First-principles data

Q: What does DFT-PBEsol give for Cl8 Sn1 Sr2 (C2/m) (remark: doubtful)?
A: The conduction-band effective mass is 0.69 m_e.

Task: estimate the SCAN+rVV10 result for Cu2CdGeS3Se (Cm).
Answer: conduction-band effective mass 0.10 m_e

Q: What does DFT (LDA) give for Ge1 Hf2 O8 Si1 (P-4m2) (+1.5% equibiaxial strain in (001))?
A: The conduction-band effective mass is 0.61 m_e.

Task: estimate the DFT (r2SCAN) result for Cd2 Mg1 S4 Zn1 (P-42m).
Answer: conduction-band effective mass 0.20 m_e

Q: What does r2SCAN+D3(BJ) give for Br4 Cl2 In1 Lu1 (C2)?
A: The conduction-band effective mass is 0.81 m_e.

Q: What does r2SCAN+D3(BJ) give for diphosphorus trisulfide (P$_{2}$S$_{3}$) (Pnma)?
A: The conduction-band effective mass is 0.35 m_e.

Q: What does AM05 give for beta-Ge3N4 (P63/m)?
A: The conduction-band effective mass is 0.27 m_e.

Task: estimate the DFT-PBEsol result for Cd1 N2 Si1 (I-42d) (-2.4% equibiaxial strain in (001)).
Answer: conduction-band effective mass 0.31 m_e

Q: What does revTPSS give for Al3 As4 Ga4 Sb3 (Imm2)?
A: The conduction-band effective mass is 0.06 m_e.

Q: What does SOGGA11 give for C12H8AgN5O3 (C2) (remark: doubtful)?
A: The conduction-band effective mass is 3.61 m_e.

Q: What does DFT (r2SCAN) give for Pb2SnTiO6 (Fm-3m) (+2.25% biaxial strain in the (001) plane, other dimensions held)?
A: The conduction-band effective mass is 0.30 m_e.

Task: estimate the hybrid DFT (HSE06) result for Cd1 K2 Si1 Te4 (Fmm2) (+0.75% equibiaxial strain in (010)) (remark: doubtful).
Answer: conduction-band effective mass 0.60 m_e